[LDA] magnesium mercury zinc sulfide (MgHg3Zn4S8) in Pm, ε_[100] = +2.25%, uniaxial: hole eff. mass (directional harmonic avg.) = 0.255 m_0